Q: What does LAK on r²SCAN geometries give for an O atom (bonded to 1 In and 2 Ga; 3.78 Å from the defect) at interstitial H (charge -1; as H on metal; nearest metals In at 2.0 Å, Ga at 2.1 Å, In at 2.2 Å, Ga at 2.6 Å and Ga at 3.0 Å) in amorphous In-Ga-Zn oxide (In:Ga:Zn = 2:2:1) (remark: such values missed their lab check; a learned potential made the glass; usually not the lowest form at this charge)?
A: The ¹⁷O quadrupole coupling C_Q (eQV_zz/h) is 4.23 MHz.

Task: estimate the HSE06 on r²SCAN geometries result for an O atom (bonded to 2 In and 2 Zn at 1.95 to 2.27 Å) in amorphous InGaZnO4 (cooled at 270 K/ps) (defect-free, quenched sample 2) (remark: such values missed their lab check; a learned potential made the glass).
Answer: ¹⁷O quadrupole coupling C_Q (eQV_zz/h) 2.51 MHz